[r²SCAN] AuCs5Cl4 (C2/m, #12): formation energy = -1.85 eV/atom